r²SCAN+rVV10 gives w-Zn0.67Mg0.33O with Na at 8.33% of the metal sites and charge-balancing vacancies at 4.17% of the O sites (zero stress, one Zn28Mg16Na4O46 special quasirandom structure (SQS)) (remark: not checked against measurements) a longitudinal sound speed along c at open circuit of 6.38 km/s.
r²SCAN+rVV10 gives Zn-doped wurtzite BeO with Zn on 25% of cation sites (zero stress, one Be36Zn12O48 special quasirandom structure (SQS)) (remark: not checked against measurements) a longitudinal sound speed along c at open circuit of 9.69 km/s.